DFT results

WO3 (Cmcm), +4.5% shear strain between [001] and [100] by DFT (LDA) (remark: doubtful) => orientationally averaged effective hole mass (harmonic average) 1.529 m_0
HgMgSeTe (Pmm2) by DFT-PBE => orientationally averaged effective hole mass (harmonic average) 0.134 m_0
SiZrO4 (R-3m) by DFT-PBEsol => orientationally averaged effective hole mass (harmonic average) 0.923 m_0
Al$_{2}$PbS$_{4}$ (Cccm) by DFT-r2SCAN (remark: doubtful) => orientationally averaged effective hole mass (harmonic average) 0.695 m_0
GeO$_{6}$SiTi (P2), uniaxially strained by -2% along [010] by DFT-PBEsol (remark: doubtful) => orientationally averaged effective hole mass (harmonic average) 2.832 m_0
Au$_{3}$NaSe$_{2}$ (P$\bar{3}$m1) by vdW-DF-cx => orientationally averaged effective hole mass (harmonic average) 0.412 m_0, shear modulus (VRH average) 8.55 GPa, Young's modulus E in the Hill approximation 23.35 GPa, second-order elastic constant C$_{11}$ 44.22 GPa, second-order elastic constant C$_{12}$ 36.85 GPa
BaO$_{6}$SrTi$_{2}$ (P4/mmm) by revPBE (remark: doubtful) => orientationally averaged effective hole mass (harmonic average) 1.171 m_0
MoSeTe (P6$_{3}$mc) by MS2 => orientationally averaged effective hole mass (harmonic average) 1.140 m_0